| Crystal | Symmetry | System | Functional | Remark | Result |
|---|---|---|---|---|---|
| Rh(Me-amd)(CO)2 adsorbed on Rh(111) precovered with 5.7 NH per nm² | - | 1.57 nm² cell, Me-amd: N,N'-dimethylacetamidinate | rev-vdW-DF2 | this method missed its lab check on clean surfaces; a ligand is bound by another atom than usual | ΔΔE_ads vs. clean surface (positive = weaker binding) 1.20 eV |
| zircon-type HfSiO4 | - | nearest-neighbor La_Hf–V_O pair, charge 0, spin 1/2, about Cs symmetry, nucleus: Hf with 8 O at 2.09 to 2.27 Å, 3.62 Å from the atom with the most spin | DD-PBE0 on HSE06 geometries | this charge is never the stable one | ∫(ρ↑ − ρ↓) dV over the atom's Voronoi cell 0.009 electrons |
| amorphous Ga-Zn oxide (Ga:Zn = 2:1) | - | H atom (of a hydroxyl; nearest O at 0.979 and 1.99 Å; its O has Ga at 1.89 Å (which has 4 O), Ga at 2.14 Å (5 O)) at interstitial H (charge +1; as a hydroxyl; nearest metals Ga at 2.3 Å, Ga at 2.6 Å, Ga at 2.7 Å, Ga at 3.1 Å and Ga at 3.3 Å) | DFT-r2SCAN | such values missed their lab check, which had only other elements; a learned potential made the glass; includes a lasting rearrangement of the glass | quadrupolar coupling C_Q(²H) 0.256 MHz; EFG tensor asymmetry 0.09 |
| a-InGaZnO (In:Ga:Zn = 1:3:2) | - | O atom (bonded to 1 In, 1 Ga and 2 Zn; 2.36 Å from the defect) at an O vacancy holding one H (charge -1; as H on metal; the missing O was bonded to 2 Ga and 1 Zn; nearest metals Ga at 1.6 Å, Zn at 1.7 Å, Ga at 1.9 Å, Ga at 2.9 Å and Zn at 3.4 Å) | HSE06 on r2SCAN geometries | such values missed their lab check; a learned potential made the glass; it may ionize in a larger cell; metals trap two of the electrons, and in HSE06 such forms are almost never as stable as charge +1 | C_Q(¹⁷O) -2.94 MHz |
| interstitial O near the interface of HfO2/SiO2 on Si0.5Ge0.5(001) strained to Si | - | 0.8 Å into the amorphous SiO2 from interface 1, the upper (001) face of Si0.5Ge0.5 against SiO2, bonded to 2 Si at charge 0, bonded to 2 Si at charge -2 | HISS | one site in one model; shallow levels aren't counted; its rebonding leaves an atom further out short of a bond | q(EF = E_VBM), Si0.5Ge0.5 0.00 e; equilibrium charge state with EF at the conduction band edge of Si0.5Ge0.5 -1 e |
| C2H6 adsorbed on Sc/Si-terminated ScSi(010) (axes c < a < b) | - | - | rev-vdW-DF2 | - | shortest C-Sc distance (adsorbate C, surface Sc) 2.80 Å; longest intra-adsorbate C-H bond length 1.11 Å; C–C bond length in the adsorbate 1.52 Å |
| AlSb (F-43m) with Zn on 1.56% of the Al sites (2.7×10²⁰ cm⁻³) | - | periodic array of neutral dopants, at the undoped r2SCAN+rVV10 lattice | DFT-r2SCAN | the same calculation in HSE06 missed its lab check | rigid-band optical mass change on switching on spin-orbit coupling (undoped host at the same hole concentration) 19 % |
| GaN(10-10) (clean surface) | - | surface N atom (bonded to 3 Ga, and to O of the adsorbate; 0.2 Å below the adsorbate-free surface's top heavy atom) beside adsorbed atomic O, coverage = 1.01/nm2 | HSE06 ΔSCF on r2SCAN+rVV10 geometries | its lab check passed, but had no case like this | N 1s binding energy (referenced to the vacuum level of the adsorbate-free surface, calibrated to one measured line) 402.65 eV; N 1s binding energy shift relative to the substrate peak 0.86 eV |
| 4H-SiC | - | Pt_Si defect, 4H polytype, charge -2, spin 1, on the hexagonal site of Si, about C3v symmetry, nucleus: Si with 4 C at 1.80 to 1.90 Å, 3.1 Å from the atom with the most spin, mean of 3 alike | DFT-HSE06 | the ground state is unsure | ∫(ρ↑ − ρ↓) dV over the atom's Voronoi cell 0.013 electrons; s-projected spin magnetization within the atom's PAW sphere 0.003 electrons; integrated p spin density inside the atomic PAW sphere 0.004 electrons; Nd↑ − Nd↓ in the atom's PAW sphere 0.002 electrons |
| α-Al2O3 | R-3c, No. 167 | nearest-neighbor Y_Al–V_O pair, μ_tot(q = +3) = 1 μB, μ_tot(q = +2) = 0 μB | DFT-r2SCAN | one charge would lose its carrier to a band; such values missed their lab check | energy of the effective phonon mode at charge +3, 1D configuration coordinate for the +3/+2 transition 49 meV; lattice relaxation energy in charge state +2, starting from the relaxed structure of charge state +3 1.29 eV; dimensionless Huang–Rhys coupling constant S for the defect relaxing in charge state +2 from its charge +3 geometry 18; energy of the effective phonon mode at charge +2, 1D configuration coordinate for the +3/+2 transition 63 meV; emission linewidth at 0 K for electron capture by the +3 charge state 0.78 eV |
| gaseous CF3CH=CHCF3 | - | name: (E)-1,1,1,4,4,4-hexafluoro-2-butene | G0W0@ωB97X-D3(BJ)//ωB97X-D3(BJ) | - | EB of occupied level 7 (numbered from the HOMO, degenerate levels grouped) 16.3 eV; EB of occupied level 8 (numbered from the HOMO, degenerate levels grouped) 17.3 eV; EB of occupied level 9 (numbered from the HOMO, degenerate levels grouped) 19.3 eV; EB of occupied level 10 (numbered from the HOMO, degenerate levels grouped) 19.6 eV |
| a shorted capacitor of polar (Pca21) Hf0.5Zr0.5O2 (001) between O-ended RuO2(100) electrodes | - | 8 cation planes thick, ordered alloy, rutile RuO2 strained to fit the film, abrupt single-domain model, polarization counted from cubic fluorite, with 1/2 O removed for each outermost cation at its top interface, polarized away from the top interface | TASK on r2SCAN+rVV10 geometries | the same calculation in HSE06 missed its lab check; sensitive to spin | n-type SBH (polarization away from the interface) 2.56 eV; electron barrier Φe at the interface with positive bound polarization charge 2.21 eV; depth of the valence-band maximum below the electrode Fermi level (P away from the interface) 2.77 eV; p-type SBH (polarization into the interface) 3.12 eV |
| bare (111)-oriented iridium surface | - | ordered monolayer of the thiol C11H24S (R-SH → RS* + ½ H2, R = undecyl) | rev-vdW-DF2 | this kind of calculation missed its lab check | grafting density giving the lowest per-molecule energy (of 3.93, 4.49 and 5.24) 3.93 molecules/nm² |
| Si | - | nearest-neighbor Al_Si–B_Si pair, μ_tot(q = 0) = 0 μB, μ_tot(q = -1) = 1 μB | DD-r2SCAN | such values missed their lab check | lattice relaxation energy in charge state 0, starting from the relaxed structure of charge state -1 0.01 eV; dimensionless Huang–Rhys coupling constant S for the defect relaxing in charge state 0 from its charge -1 geometry 0.43; energy of the effective phonon mode at charge 0, 1D configuration coordinate for the 0/-1 transition 30 meV; lattice relaxation energy in charge state -1, starting from the relaxed structure of charge state 0 0.05 eV; dimensionless Huang–Rhys coupling constant S for the defect relaxing in charge state -1 from its charge 0 geometry 1.2; energy of the effective phonon mode at charge -1, 1D configuration coordinate for the 0/-1 transition 43 meV |
| SiO2/Si(110) stack | - | Si atom (bonded to 3 Si at 2.33 to 2.36 Å; 2.2 Å from the defect's centre; 2.9 Å into the Si from the interface) at a Si vacancy (charge -1; spin moment 1 μB; 2.9 Å into the Si from the interface) in a stack | PBEsol ΔSCF on HSE06 geometries | atoms' shifts narrowly missed their lab check; one small model of the interface; the frozen core made Si's shifts 12% too large in test molecules | initial-state term of the Si 2p XPS chemical shift, measured from the mean peak position within the Si layer of the defect-free model -0.60 eV; final-state contribution to the Si 2p core-level shift relative to the mean line inside defect-free Si -0.33 eV |
| vitreous SrTiO3 | - | reaction Ti-O + HCl → Ti-Cl + H-O of one molecule with one Ti-O bond, at a single typical bond 1.83 Å long, where the attacked titanium has 5 Ti–O bonds and the leaving oxygen has 2 O–Ti and 2 O–Sr bonds, the reacting one at 90°, 94° and 129° to the others | PBE0-D3(BJ) on r2SCAN+rVV10 geometries | the same calculation in r2SCAN+rVV10 missed its lab check on reaction energies; a learned potential made the glass; other bonds change too; the search is unsure in glasses with a metal; the molecule falls apart with no barrier; the attacked bond doesn't fully break | overall reaction energy from the free gas molecule and guest-free glass to the product (negative if downhill) 0.18 eV |
| Q³ α-cristobalite SiO2(101) surface (4.9 SiOH nm⁻²) | - | band of the bend of CH bonded to two C (the 6th highest in wavenumber of 8 such; one mode per cell) at the reacting site after the step O-H* + SiPh(OMe)3 → O-SiPh(OMe)2* + MeOH, simulation cell of 1.6 nm² | DFT-PBEsol | such values missed their lab check in r2SCAN+rVV10; another conformer than in r2SCAN+rVV10; the product may have lower forms | harmonic normal-mode frequency 838 cm⁻¹ |
| InAs | - | Au_In defect, neutral defect with 2 unpaired electrons, concentration 1 × 10²⁰ cm⁻³ | PBEsol (partly with r2SCAN force constants) + T-matrix and Boltzmann transport | the same calculation in r2SCAN missed its lab check; leaves out scattering by the defect's spin or reorientation; from a small supercell, whose images affect the defect strongly; the host's gap nearly or wholly closes in this functional | decrease in the lattice contribution to the thermal conductivity at 300 K 55 %; excess thermal resistivity at 300 K 58 m K/kW |
| anatase TiO2 | I41/amd, No. 141 | N_O defect, N↑ − N↓ equivalent to 0 μB at q = +1 and 1 μB at q = 0, higher-lying local minimum at q = +1 | r2SCAN + one-dimensional multiphonon theory with HSE06 coupling | one charge is never the lowest (negative U); a lower electronic state was found; the host also self-traps holes; such values missed their lab check badly, and real capture can be far faster | direct NMP hole capture cross section, 300 K, charge state 0 2.4e-17 cm² |
| zinc-blende GaAs | F-43m | Te on As's site next to interstitial H, charge 0, C3v symmetry, local vibrational mode: the highest of 2, mainly a stretch of Ga-H | DFT-r2SCAN | - | fractional contribution of the defect's hydrogen atom to the kinetic energy of the mode 0.99; angle between ⟨111⟩ and the displacement of the defect H atom 0 ° |
| regular O atom (as a self-trapping site) near the interface of amorphous Al2O3 on amorphous InGaZn4O7 | - | 2.5 Å into the amorphous InGaZn4O7 from interface 2, at a site bonded to 3 In, Fermi level at the VBM of amorphous InGaZn4O7 | DFT-HSE06 | one site in one model; not checked against measurements | ΔEf for charge 0 relative to the neutral site as built 0.00 eV |
| H-decorated N dangling bond with two Si neighbours near the interface of Si3N4 on the polar surfaces of Al0.25Ga0.75N | - | 3.3 Å on the a-Si3N4 side of interface 1, Al0.25Ga0.75N(0001) metal face | DFT-HSE06 | one site in one model; the defect moves or rebonds away from this site; a lower structure may be missing; not checked against measurements | passivation reaction energy relative to H2 molecules, with the Fermi level at Al0.25Ga0.75N midgap (negative if exothermic) -1.57 eV |
| NiSi | Pnma | interstitial O, having pushed one Ni off its site | RPBE | not checked against measurements | defect formation energy relative to the lowest-energy O site at the Ni-rich limit where a native defect becomes spontaneous 0.39 eV; defect formation energy relative to the lowest-energy O site at the Si-rich limit where a native defect becomes spontaneous 1.83 eV; defect formation energy relative to the lowest-energy O site, with chemical potentials halfway between their extremes 0.90 eV |
| gaseous Hguan | - | name: N,N'-diisopropyl-N'',N''-dimethylguanidine | binary-encounter-Bethe (BEB) theory on G0W0 levels//ωB97X-D3(BJ) | not checked against measurements | total electron-impact ionization cross section at 10 eV 0.555 Å²; total electron-impact ionization cross section at 12 eV 1.48 Å²; total electron-impact ionization cross section at 15 eV 4.45 Å²; total electron-impact ionization cross section at 20 eV 11.6 Å²; total electron-impact ionization cross section at 30 eV 22.3 Å²; total electron-impact ionization cross section at 50 eV 31.1 Å² |
| interstitial F in amorphous In-Zn oxide (In:Zn = 2:1) | - | mean over 4 sites with 2 In around the defect's anion | DFT-HSE06 | a learned potential made the glass; not checked against measurements; a lower hop is often missed; one hop doesn't show how mobile it is | lowest barrier to a single site-to-site hop of F, q = -1 0.94 eV |
| a-InGaZnO (In:Ga:Zn = 1:4:1) | - | O atom (bonded to 3 Ga; 3.56 Å from the defect) at interstitial H (charge +1; as a hydroxyl; nearest metals Ga at 2.3 Å, Zn at 2.3 Å, Ga at 2.4 Å, Ga at 2.5 Å and In at 2.8 Å) | HSE06 on r2SCAN geometries | such values missed their lab check; a learned potential made the glass | C_Q(¹⁷O) 6.45 MHz |
| amorphous In-Ga-Zn oxide (In:Ga:Zn = 5:1:6) | - | Zn atom (bonded to 4 O; 3.05 Å from the defect) at an O vacancy holding one H (charge +1; as H on metal; the missing O was bonded to 2 In and 2 Zn; nearest metals Zn at 1.7 Å, In at 2.0 Å, In at 2.6 Å, Zn at 2.8 Å and Zn at 3.0 Å) | DFT-r2SCAN | such values missed their lab check; a learned potential made the glass | zinc-67 quadrupolar coupling C_Q 13.4 MHz; EFG tensor asymmetry 0.20 |
| clean Si0.25Ge0.75(001)(2×1) | - | band of the Si-H stretch of SiH2 bonded to C and Si (2 modes per cell) at the reacting site after the step SiH3CH3(g) → SiH2CH3* + H* (at the two atoms of one dimer (bare Si and bare Si)), simulation cell of 2.5 nm² | r2SCAN+rVV10 | the product may have lower forms | intensity-weighted average harmonic wavenumber 2176 cm⁻¹; Morse-estimated fundamental ν01 2097 cm⁻¹; harmonic frequency with H replaced by D 1564 cm⁻¹ |
| protonolysis reaction RhClF5(g) + HCl(g) → RhCl2F4(g) + HF(g) | - | - | PW6B95-D3(BJ)//ωB97X-D3(BJ) | the same calculation in ωB97M-V missed its lab check on activation energies | enthalpy of activation at 298 K relative to the separated reactants on the quartet path -38.9 kJ/mol |
| (10-10) slab in vacuum with 6 cation layers cleaved from bulk wurtzite ZnO (space group P6_3mc) | - | 2×1, bare, 1 Be for Zn per cell (34 Å²), dopants in the topmost cation layer | r2SCAN+rVV10 | this method missed its lab check | Be segregation energy relative to the film center, negative when favorable -0.337 eV per Be |
| As vacancy near the Al2O3/In-terminated InAs(001) interface | - | depth 2.0 Å into InAs from interface 1 (top cation-terminated InAs(001)/Al2O3 interface), bonded to 4 In | DFT-r2SCAN | one site in one model; a nearby site is lower; a lower state of another sort isn't counted; includes a wider rearrangement of the stack; the defect moves or rebonds away from this site; not converged with the cell's size; a charge may be bound only by the small cell; the same calculation in HSE06 missed its lab check | effective U for charge state +1 0.98 eV; effective U for charge state 0 -0.13 eV |
| gaseous Y(EtCp)2 | - | name: bis(ethylcyclopentadienyl)yttrium | binary-encounter-Bethe (BEB) theory on G0W0 levels//ωB97X-D3(BJ) | not checked against measurements | peak electron-impact total ionization cross section (TICS) 42.2 Å²; peak position of the electron-impact ionization cross section 68 eV |